Within r²SCAN, TiNb5 (Cmmm) is found to have a V/N of 17.9 Å³ per atom. CsCuSe2 (Pmmm) was studied in r²SCAN, where its shear modulus G equals 10 GPa and its elastic modulus (E) equals 28 GPa. AuCu3-type UIr3 was studied in r2SCAN, with independent particles, where its thin-film extinction coefficient (k) at λ = 193 nm equals 3.37 and its n (film, λ = 193 nm) equals 1.53. The (103) facet of TbFe2Ge2 (I4/mmm) was studied in r²SCAN, where its E_surf equals 1.26 J m⁻². Within r2SCAN+rVV10, calcium-ferrite-type CaGa2O4 (Pnma) is found to have a frequency of the lowest-lying optical mode of 100 cm-1, a highest Γ-point phonon frequency including LO–TO splitting of 683 cm-1, a total width of the hyperbolic bands of 173 cm-1 and a lowest IR-active phonon frequency of 130 cm-1. VAs6O12 (R-3) was studied in r²SCAN, where its magnetic moment per atom equals 0.00 μB/atom. CdZn4Te5 (I-4) (temperature: 300) was studied in HSE, where its lattice contribution to the thermal conductivity at 300 K, maximum over all directions (Boltzmann transport, HSE06) equals 8.70 W/m·K, its isotropic average of κ_l at 300 K in the absence of isotopic disorder (HSE06 Boltzmann transport calculation) equals 8.79 W/m·K, its four-phonon scattering rate normalized to the total rate for heat-carrying phonons at 300 K (BTE at the HSE06 level) equals 15.8 %, its cutoff MFP giving half of the total lattice thermal conductivity at 300 K by the BTE with the HSE06 hybrid functional equals 205.9 nm, its κ_ph(300 K) along a from HSE06 Boltzmann transport calculations equals 8.70 W/m·K and its HSE06 phonon thermal conductivity in the b direction at 300 K from Boltzmann transport theory equals 8.70 W/m·K. The (011) facet of TaNiP2 (Pnma) (nonmagnetic calculation) was studied in r²SCAN, where its E_surf equals 1.59 J m⁻². Within r²SCAN, the (010) surface of Ba2Si3 (Cmcm) is found to have an E_vac − E_F of 1.93 eV. Within anisotropic Eliashberg theory in r2SCAN, BaPd3As (Imma) is found to have a r2SCAN superconducting critical temperature from the anisotropic Eliashberg equations with any spin–orbit coupling (SOC) correction applied of 0.0 K. Hf2CP (P63/mmc) was studied in r²SCAN, where its magnetic moment per atom equals 0.00 μB/atom. CaMn3Al9 (C2/m) was studied in r²SCAN, where its volumetric mass density equals 3.57 g/cm3, its E_hull (compound itself excluded from the hull) equals 3 meV/atom, its cohesive energy of the solid equals 3.66 eV/atom and its N(E_F) equals 0.39 per eV per atom.